Calculated properties

Compound	Case	Method	Remark	Result
adsorption system of WCl6 on hydroxylated HfO2(-111) (monoclinic phase), 2.3 terminal and 2.3 bridging OH nm^-2	molecularly adsorbed at 0.76 per nm²	r²SCAN+rVV10	at best metastable, as a reacted form is lower in r2SCAN+rVV10; a bond of the surface opens	deformation energy of the surface 2.94 eV; deformation energy of the adsorbate 3.46 eV; interaction energy of the deformed adsorbate and surface -7.89 eV; nonlocal dispersion term of the adsorption energy -0.77 eV
SiH2(NHtBu)2 adsorbed on bare Si(100), with buckled dimers (p(2×2))	molecularly adsorbed at 0.42 per nm²	r²SCAN+rVV10	at best metastable, as a reacted form is lower in r2SCAN+rVV10	deformation energy of the surface 0.47 eV; deformation energy of the adsorbate 0.70 eV; interaction energy of the deformed adsorbate and surface -3.04 eV; nonlocal dispersion term of the adsorption energy -0.67 eV
HO2-adsorbed hydroxylated α-Al2O3 (0001) surface, 15.3 bridging OH groups/nm²	molecularly adsorbed at 0.73 per nm²	r²SCAN+rVV10	-	deformation energy of the surface 0.14 eV; deformation energy of the adsorbate 0.13 eV; interaction energy of the deformed adsorbate and surface -1.25 eV; nonlocal dispersion term of the adsorption energy -0.12 eV; zero-point energy change on adsorption 0.05 eV; highest harmonic wavenumber of the adsorbate 2255 cm-1
EtI adsorbed on amorphous SiO2 with 4.1 F per nm²	coverage 0.69 per nm², intact	r²SCAN+rVV10	one small patch, and a learned potential made the glass; the surface is metastable, as it has a lower form	deformation energy of the surface 0.01 eV; deformation energy of the adsorbate 0.00 eV; interaction energy of the deformed adsorbate and surface -0.48 eV; nonlocal dispersion term of the adsorption energy -0.33 eV